Computed values

## regular C-C bond with an additional Cl near the polar 4H-SiC/SiO₂ interface (model 4), 1.1 Å into the 4H-SiC from interface 1, the Si face, (0001), of 4H-SiC against SiO2
TASK results
remark: one site in one model; the passivant doesn't stay bonded at the defect; the defect moves or rebonds away from this site; its depth differs with its charge; the same calculation in HSE06 missed its lab check
E(+1/-1) − E_V in terms of the 4H-SiC valence band edge: 0.93 eV